Simulation summary

SCAN gives NbRu2Zn (Fm-3m, No. 225) an electronic DOS in a window of about ±0.2 eV centered on the Fermi energy of 0.810 states/eV per atom and a mean Fermi velocity ⟨vF⟩ of 3.745 10⁵ m/s.
evGW0@r2SCAN gives GaBP2 (P3m1, No. 156) ((11-20)-plane biaxial strain: +1.6%, cell clamped out of plane) a calculated E_gap of 1.03 eV.
SCAN predicts that Ge2Se5 (C2/m, No. 12) has an average volume per atom of 25.8 A^3/atom.
MACE-MPA-0 (machine-learned potential) predicts that Nb3RuMo4 (P4/mmm) has a GH of 67.06 GPa, a polycrystalline Young's modulus (Hill) of 185.7 GPa, an elastic stiffness constant C11 of 395.5 GPa, an elastic stiffness constant C12 of 204.1 GPa, an elastic stiffness constant C13 of 194.9 GPa and an elastic stiffness constant C33 of 437.8 GPa.
DFT-r2SCAN gives Sn2GePb (I-42d, No. 122) (+1.5% strain along [001], no Poisson relaxation) an average nearest-neighbor distance ⟨dNN⟩ of 2.747 Å, a minimum first-shell distance around Pb of 2.922 Å and a maximum first-shell bond length around lead of 2.922 Å.
DFT-PBEsol gives Hg2GaAlCl4 (Cm, No. 8) an average electron effective mass of 0.56 m_e.
DFT-r2SCAN predicts that MgHg2ZnTe4 (P-4m2, No. 115) (at the lattice parameters of CdHg2ZnTe4) has a bulk modulus B0 of 39 GPa.
PBE0@PBE gives Pb2SnZr3O9 (P4/mmm, No. 123) a calculated Eg (direct) of 3.829 eV.
DFT-HSE06 predicts that CoZn (Pmmn) (remark: doubtful: it relaxed to a cell whose proportions differ from the given one's by over 8%) has an average volume per atom of 13.2 A^3/atom.
GFN1-xTB (tight binding) predicts that Pd7In (I4/mmm, No. 139) has an average volume per atom of 15.9 A^3/atom.
DFT-PBEsol gives Ba2LaIrO6 (C2/m, No. 12) (+1% isotropic strain within the (001) plane) an electronic DOS in a window of about ±0.2 eV centered on the Fermi energy of 0.353 states/eV per atom, a degree of spin polarisation around EF of -90.49 %, a maximum spin magnetic moment on a single atom of 0.841 μB, an E(ε) − E(0) of 1.219 meV atom⁻¹ and a ⟨σ∥⟩ (tension positive) of 1.344 GPa.
DFT-r2SCAN gives MnFe4Ni3 (Pmm2) an electronic DOS in a window of about ±0.2 eV centered on the Fermi energy of 0.816 states/eV per atom, a degree of spin polarisation around EF of -60.74 % and a maximum spin magnetic moment on a single atom of 3.173 μB.
r2SCAN+rVV10 predicts that Zn2HgS3 (P1, No. 1) has a hole effective mass (harmonic mean over directions) of 0.571 m_e.
WC gives NaBa2O6Br (Fm-3m, No. 225) (at the lattice parameters of NaBa2O6I) a calculated Eg (direct) of 0.664 eV.
MACE-MPA-0 (machine-learned potential) predicts that Sc4Pd4SnPb (P4/mbm, No. 127) has a transverse sound velocity vt of the polycrystalline aggregate of 2.116 km/s and a θD from the mean sound velocity of 261.3 K.
DFT-PBEsol predicts that MnFe3Ni12 (P4/mmm, No. 123) has an average volume per atom of 10.7 A^3/atom.